formula  symmetry  method  result
NiV2O6  Amm2  r2SCAN+U  nearest neighbours (V–O) 1.57 Å; nearest neighbours (Ni–O) 1.94 Å
tetragonal Al2 Fe1 Hf2 Ir2 Mg1  P$\bar{4}$m2, no. 115  r2SCAN  nearest neighbours (Fe–Al) 2.69 Å; nearest neighbours (Hf–Fe) 2.69 Å; nearest neighbours (Hf–Ir) 2.69 Å; nearest neighbours (Ir–Al) 2.69 Å; nearest neighbours (Mg–Hf) 2.78 Å
Mg2RuIn  Immm  r2SCAN  reflectance (450 nm) 45 %; reflectance (550 nm) 39 %; reflectance (633 nm) 41 %; reflectance (650 nm) 42 %
monoclinic Ag5 Co2 F12  C2/m, no. 12  r2SCAN+U  electrons per atom (filled shells, Ag 4d) 9.8; band centre from the valence band top (filled shells, Ag 4d) -1.44 eV; electrons per atom (filled shells, Co 3d) 6.7; band centre from the valence band top (filled shells, Co 3d) -6.08 eV; electrons per atom (filled shells, F 2p) 5.7; band centre from the valence band top (filled shells, F 2p) -4.43 eV
monoclinic Ba3 Mn1 O9 Sb2  C2/c, no. 15  r2SCAN+U  electron density of states mass 0.40 m_e; effective density of conduction states at 300 K 6.3e+18 per cm³; distance to the next conduction band of its spin 0.73 eV; hole mass 1.9 m_e; hole density of states mass 5.9 m_e; effective density of valence states at 300 K 3.6e+20 per cm³
orthorhombic Ga9 La11 Rh4  Cmmm, no. 65  r2SCAN  states at the Fermi level per eV per atom of its element (La 5d) 0.67; states at the Fermi level per eV per atom of its element (La 4f) 0.11; states at the Fermi level per eV per atom of its element (Rh 4d) 0.36; states at the Fermi level per eV per atom of its element (Ga 4s) 0.025; states at the Fermi level per eV per atom of its element (Ga 4p) 0.61
C12H6N4O2S2  P21/c  HSE06  calculated least direct gap 2.76 eV; calculated band gap with spin-orbit coupling 2.76 eV
LiCdSb  F-43m  r2SCAN+rVV10 shifted to the HSE06 gap  refractive index at long wavelengths 3.42; electronic permittivity 11.7; refractive index at 589 nm 4.26; onset of direct absorption at 1 per μm 1.11 eV; calculated onset above band gap 0.06 eV; onset of direct absorption at 10 per μm 1.94 eV